Computed values

MgAgZnSb in F-43m, No. 216 was studied in PBEsol, where its volume equals 20 Å³ per atom. Within SevenNet-l3i5 (machine-learned potential), In2BAlN4 in I-4, No. 82 is found to have a volume of 11 Å³ per atom.